Calculated properties

ruthenium diboride (Pmmn), (100) facet, 8.6 Å film | PBEsol | electronic DOS in a window of about ±0.2 eV centered on the Fermi energy 0.293 states/eV per atom
Rh4NiZn, (100) film, about 13 Å thick (on the ordered crystal's own axes) | PBEsol | electronic DOS in a window of about ±0.2 eV centered on the Fermi energy 1.582 states/eV per atom
SrMgZn$_2$ (R-3m), (11-20) facet, 9.2 Å film | r²SCAN | electronic DOS in a window of about ±0.2 eV centered on the Fermi energy 0.538 states/eV per atom
Y$_3$RuAl$_3$Sn$_2$ (P-62m), (10-10) facet, 12.4 Å film | PBEsol | electronic DOS in a window of about ±0.2 eV centered on the Fermi energy 0.579 states/eV per atom
RhNiCu$_2$ (C2/m), (010) facet, 3.8 Å film | PBEsol | electronic DOS in a window of about ±0.2 eV centered on the Fermi energy 1.177 states/eV per atom | DOS spin polarization near E$_F$ -35.00 % | maximum site-projected spin moment 0.748 μB
BaSr8Ca4 (I4/m), (100) surface, 7.4 Å film | HSE03 | electronic DOS in a window of about ±0.2 eV centered on the Fermi energy 1.171 states/eV per atom
Sr2MgZn (P4/mmm) | r2SCAN+SOC | electronic DOS in a window of about ±0.2 eV centered on the Fermi energy 0.753 states/eV per atom | ⟨v$_F$⟩ 4.540 10⁵ m/s
Ti$_2$Nb$_3$Ru$_5$ (C2/m) | HSEsol | electronic DOS in a window of about ±0.2 eV centered on the Fermi energy 0.468 states/eV per atom
Zr$_2$RhNi$_6$ (C2/m) | BEEF-vdW | electronic DOS in a window of about ±0.2 eV centered on the Fermi energy 0.975 states/eV per atom
Ta5Pt (Cmmm) | PBEsol | electronic DOS in a window of about ±0.2 eV centered on the Fermi energy 0.767 states/eV per atom | Voigt–Reuss–Hill shear modulus 76.29 GPa | VRH-averaged elastic modulus E 206.0 GPa | Poisson's ratio from the Hill-averaged bulk and shear moduli 0.350 | longitudinal wave velocity of the polycrystalline aggregate 4.311 km/s | polycrystalline transverse sound velocity 2.070 km/s
Ni$_5$Si (Pmmn), (001) facet, 9.8 Å film | HSE03 (remark: doubtful: the cells may be in different spin or electronic states, so their differences needn't come from the stated change) | electronic DOS in a window of about ±0.2 eV centered on the Fermi energy 0.277 states/eV per atom | DOS spin polarization near E$_F$ -19.94 % | maximum site-projected spin moment 0.914 μB
indium(I) selenide (Cmcm), (001) facet, 12.0 Å film | SOGGA | electronic DOS in a window of about ±0.2 eV centered on the Fermi energy 0.226 states/eV per atom
iron diboride, (10-10) film, about 10 Å thick, with Ru for the outermost Fe | LDA | electronic DOS in a window of about ±0.2 eV centered on the Fermi energy 0.370 states/eV per atom
Pt$_8$Ag (I4/mmm), (100) facet, 20.2 Å film | PBEsol | electronic DOS in a window of about ±0.2 eV centered on the Fermi energy 1.263 states/eV per atom
ScZr2N3, (10-10) film, about 11 Å thick ({211} on the underlying cubic axes), with P for the outermost N | BEEF-vdW | electronic DOS in a window of about ±0.2 eV centered on the Fermi energy 0.434 states/eV per atom
TaRu3Co2Al4 (Amm2), (010) surface, 4.2 Å film | r²SCAN | electronic DOS in a window of about ±0.2 eV centered on the Fermi energy 0.625 states/eV per atom | DOS spin polarization near E$_F$ -7.49 % | maximum site-projected spin moment 1.788 μB
CuZn$_3$Ga (Cmcm) | LDA | electronic DOS in a window of about ±0.2 eV centered on the Fermi energy 0.211 states/eV per atom
Y$_2$NBi, (100) film, about 11 Å thick (on the ordered crystal's own axes) | PBEsol | electronic DOS in a window of about ±0.2 eV centered on the Fermi energy 0.148 states/eV per atom
Ba$_2$ZnAl$_2$ (Immm), (010) facet, 13.7 Å film | EV93 | electronic DOS in a window of about ±0.2 eV centered on the Fermi energy 0.806 states/eV per atom
Co3Si (I4/mcm), (101) surface, 4.0 Å film | LDA | electronic DOS in a window of about ±0.2 eV centered on the Fermi energy 1.291 states/eV per atom | DOS spin polarization near E$_F$ -62.13 % | maximum site-projected spin moment 1.296 μB
RhNi3 (Pmmn), (100) surface, 8.2 Å film | HSE06 (remark: doubtful: the run may have ended in a false, metastable or unconverged electronic or spin state) | electronic DOS in a window of about ±0.2 eV centered on the Fermi energy 0.299 states/eV per atom | DOS spin polarization near E$_F$ -12.27 % | maximum site-projected spin moment 1.172 μB
BaIn (Cmcm), (010) facet, 6.2 Å film | PBEsol (remark: doubtful) | electronic DOS in a window of about ±0.2 eV centered on the Fermi energy 0.589 states/eV per atom
Sc$_3$Cu$_4$Si$_2$ (P-62m), (10-10) facet, 5.5 Å film | PBEsol | electronic DOS in a window of about ±0.2 eV centered on the Fermi energy 0.898 states/eV per atom
La$_2$Pd$_6$P, (0001) film, about 11 Å thick (on the ordered crystal's own axes), with Cu for the outermost Pd | r²SCAN | electronic DOS in a window of about ±0.2 eV centered on the Fermi energy 0.480 states/eV per atom